Simulation summary

| Formula | Symmetry | System | Theory | Remark | Result |
|---|---|---|---|---|---|
| BiCaCu | F-43m, No. 216 | - | PBEsol+D3(BJ) | - | DOS near E_F (about ±0.2 eV) 0.077 states/eV per atom |
| (110) Hf3MnN surface | Cmcm, No. 63 | 12.4 Å film | r²SCAN | doubtful | DOS near E_F (about ±0.2 eV) 0.633 states/eV per atom; DOS spin polarization near E_F -10.40 %; maximum site-projected spin moment 3.953 μB |